Simulation summary

* hexagonal GeO2, boron-for-germanium substitution (B_Ge): r2SCAN meta-GGA distance between B and its nearest neighbor O in the +1 charge state 1.35 Å, boron displacement from the lattice site in the +1 charge state 0.45 Å, distance between B and its nearest neighbor O in the 0 charge state 1.42 Å, boron displacement from the lattice site in the 0 charge state 0.10 Å, distance between B and its nearest neighbor O in the -1 charge state 1.47 Å, boron displacement from the lattice site in the -1 charge state 0.06 Å